First-principles data

[DD-PBE0 on HSE06 geometries] HfO2 in Pca21, Mg on Hf's site next to Ta on Hf's site, charge -2, spin 1/2, about C1 symmetry, nucleus: Hf with 7 O at 2.04 to 2.23 Å, 3.45 Å from the atom with the most spin (remark: hardly checked against measurements for such a metal; the electron may be partly the host's own; the isotropic part lacks core polarization): isotropic ¹⁷⁷Hf hyperfine coupling a = 21.9 MHz, axial ¹⁷⁷Hf hyperfine coupling b (A∥ = a + 2b) = -0.46 MHz